Computed values

DFT-r2SCAN run on TaMo6 [C2/m] finished: reflectance at 450 nm = 60 %, reflectance at 550 nm = 58 %, reflectance at 633 nm = 59 %, reflectance at 650 nm = 60 %
DFT-HSE06 run on TaV2MoO6 [R3] finished: calculated electronic band gap = 2.2 eV
DFT-r2SCAN run on Y6Ge2Se3S [C2/m] finished: formation enthalpy = -1.8 eV per atom
DFT-r2SCAN run on Ba2Ge2In3 [C2/m] finished: C44 = 21.5 GPa, C55 = 11.0 GPa, C66 = 19.4 GPa, C15 = -11.5 GPa, C25 = -1.6 GPa, C35 = -2.5 GPa